Calculated properties

Formula & Space group & System & Method & Remark & Result & lab value \\
\hline
beta-wolfram (111) surface & - & top layer 3 W, then W & r2SCAN & - & electron work function 4.4 eV & W (phase not stated): work function 4.6 eV (single crystal, (111) face, surface structurally changed by prolonged high-temperature outgassing; relative to W foil taken as 4.55 eV) \\
Na$_2$Se$_3$ (disodium triselenide) & #62 & $\mathrm{N_{Se}}$, 4c position, (x, y, z) = (0.38, 0.25, 0.2) & HSE06 & - & (0/-1) acceptor level above the valence band 1.17 eV; (0/-1) acceptor level below the conduction band 0.23 eV & - \\
Bi$_2$(SO$_4$)$_3$ (dibismuth trisulfate) & #148 & (0001) slab, top layer Bi, then 3 O & r2SCAN & - & mean in-plane tensile surface stress 0.3 N/m & - \\
Cs$_3$AlO$_3$ (010) surface & #14 & top layer Cs, then Cs and O, from the bulk band edges & r2SCAN & - & electron affinity -0.6 eV & - \\
epsilon-Ag$_3$Sn & - & As in dilute solid solution & r2SCAN & it replaces Sn & enthalpy of dissolution per solute atom at saturation 0.46 eV; misfit volume ΔV -4.0 Å³ per solute atom & - \\
KCu3Te2 & C2/m & K vacancy, in the growth that favours it most & r²SCAN with HSE06 band edges & - & defect formation energy with E$_F$ halfway between the VBM and CBM -0.61 eV & - \\
Ti(Te$_{0.2425}$S$_{0.7575}$)$_2$ & #164 & statistically disordered mixed crystal & r²SCAN+rVV10 & - & mean atomic volume 22 Å³ per atom & - \\
kotoite (trimagnesium diborate) & - & $\mathrm{Ge_{B}}$, at the chemical potential limit most favorable to the defect & r²SCAN with HSE06 band edges & - & defect formation energy with E$_F$ halfway between the VBM and CBM 2.25 eV & - \\